{"compound": "C₆H₆-covered Mo(110)", "system": "1.75 nm² surface supercell", "method": "rev-vdW-DF2", "work function at an adsorbate density of 2.3 nm⁻² [eV]": 3.60, "mean atoms-in-molecules (Bader) net charge per adsorbate at 2.3 per square nanometre [e]": -1.04, "work function at an adsorbate density of 2.9 nm⁻² [eV]": 3.51, "mean atoms-in-molecules (Bader) net charge per adsorbate at 2.9 per square nanometre [e]": -1.08}